{"formula": "(0001) surface of β-Si₃N₄ bearing 6.0 NH₂ and 6.0 NH per square nanometer", "case": "band of the twist of NH2 bonded to two Si (mixed with the Mo-N stretch of N bonded to Mo and Si; the higher in wavenumber of 2 such; one mode per cell) at the reacting site after the step N-MoF5* + NH3 → N-MoF4(NH2)* + HF (earlier: MoF6 binds at N-H and loses F as HF; one surface proton had also moved), 1.5 nm² surface cell", "xc": "r2SCAN+rVV10", "remark": "such values missed their lab check in r2SCAN+rVV10; the product may have lower forms", "harmonic frequency [1/cm]": 1127}
{"formula": "(110)-oriented silicon with hydrogen surface termination outside the reaction site", "case": "band of the bend of SiH bonded to three Si (2 modes per cell) at the reacting site after the step SiH2CH3* → SiH* + CH4(g) (at two bonded surface atoms (Si-SiH2CH3 and Si-H)), 1.3 nm² surface cell", "xc": "DFT-PBEsol", "remark": "the product may have lower forms", "intensity-weighted mean harmonic frequency [1/cm]": 585}
{"formula": "InGaZnO4", "sg": "P2/m", "case": "vacancy of Ga next to interstitial H, Ga and Zn ordered in rows, charge -2, Cs symmetry, local vibrational mode: the 2nd highest of 3, a bend or wag of H across its bond to O", "xc": "HSE06 at r2SCAN's lattice", "harmonic vibrational frequency [1/cm]": 979}
{"formula": "alpha-cristobalite SiO₂ (101) surface carrying 4.9 × 10¹⁴ single silanols/cm²", "case": "band of the torsion of CH3 bonded to C (one mode per cell) at the reacting site after the step O-H* + Mo(NtBu)2(NMe2)2 → O-Mo(NtBu)2(NMe2)* + HNMe2, 1.6 nm² surface cell", "xc": "r2SCAN+rVV10", "remark": "such values missed their lab check in r2SCAN+rVV10; the product may have lower forms", "harmonic frequency [1/cm]": 302, "harmonic wavenumber after deuteration (H → D) [1/cm]": 223}
{"formula": "hydroxylated α-Al₂O₃(0001) (15.3 bridging OH/nm²)", "case": "band of the C-C stretch of CH bonded to two C and Hf (mixed with the bend of CH bonded to two C and Hf; the 2nd highest in wavenumber of 4 such; 2 modes per cell) at the reacting site after the step O-H* + Hf(MeCp)2Me(OMe) → O-Hf(MeCp)2(OMe)* + CH4, 1.4 nm² surface cell", "xc": "DFT-PBEsol", "remark": "such values missed their lab check in r2SCAN+rVV10; the product may have lower forms", "intensity-weighted mean harmonic frequency [1/cm]": 1383}
{"formula": "m-hafnium oxide", "case": "defect pair of Al replacing Hf and H at an interstitial site, charge -2, C1 symmetry, local vibrational mode: the 2nd highest of 3", "xc": "HSE06 at r2SCAN's lattice", "harmonic vibrational frequency [1/cm]": 1324}
{"formula": "4H-SiC", "sg": "P63mc", "case": "Al on Si's site next to interstitial C, 4H polytype, charge 0, Cs symmetry, local vibrational mode: the highest of 2, mainly a stretch of C-C", "xc": "PBEsol at r2SCAN's lattice", "harmonic vibrational frequency [1/cm]": 1739}
{"formula": "H-covered Ge(001)-2×1, with its top layer of Si", "case": "band of the bend of SiH bonded to two Ge (mixed with the bend of H bonded to two Si; the lower in wavenumber of 2 such; one mode per cell) at the reacting site after the step H* + H* → H2(g) (with both atoms from the first of two neighbouring top atoms that aren't dimerised (SiH-H and SiH-H); each site atom also has an outer H), 2.6 nm² cell", "xc": "DFT-PBEsol", "remark": "the product may have lower forms", "harmonic frequency [1/cm]": 385}
{"formula": "c-indium oxide", "case": "defect pair of N replacing O and a vacant In site, charge +2, C1 symmetry, local vibrational mode: the 2nd highest of 3 found about its light atoms, an asymmetric O-N-O stretch", "xc": "PBEsol at r2SCAN's lattice", "remark": "its lab check passed, but had no case like this; the defect has a further local mode, which wasn't calculated", "harmonic vibrational frequency [1/cm]": 1201}
{"formula": "rhombohedral LaAlO3", "sg": "R-3c", "case": "N on O's site next to a vacancy of La, charge +2, C1 symmetry, local vibrational mode: the 2nd highest of 3 found about its light atoms, an asymmetric O-N-O stretch", "xc": "DFT-r2SCAN", "remark": "its lab check passed, but had no case like this; the structure may be metastable in r2SCAN; further local modes may be missing", "harmonic vibrational frequency [1/cm]": 1099, "harmonic vibrational frequency with the defect's ¹⁴N replaced by ¹⁵N [1/cm]": 1076}
{"formula": "pristine Ru(0001)", "case": "band of the in-plane vibration of H bonded to three Ru (the higher in wavenumber of 2 such; one mode per cell) at the reacting site after the step N2H4 → NHNH2* + H* (N2H4 dissociates at a bond to H), 1.0 nm² surface cell", "xc": "DFT-PBEsol", "remark": "such values missed their lab check in r2SCAN+rVV10; the product may have lower forms", "harmonic frequency [1/cm]": 837}
{"formula": "bare AlN(10-10)", "case": "band of the symmetric Si-C stretch of CH3 bonded to Si (mixed with the skeletal bend at Al bonded to four N; one mode per cell) at the reacting site after the step SiMe3(NMe2) → SiMe3* + NMe2*, 0.9 nm² surface cell", "xc": "rev-vdW-DF2", "remark": "the product may have lower forms", "harmonic frequency [1/cm]": 627}
{"formula": "wurtzite gallium nitride", "case": "N-on-Ga antisite, charge +1, C3v symmetry, local vibrational mode: the 3rd highest of 5, mostly of atoms other than the defect's N, in a phonon gap", "xc": "PBEsol at r2SCAN's lattice", "remark": "its lab check passed, but had no case like this", "harmonic vibrational frequency [1/cm]": 444}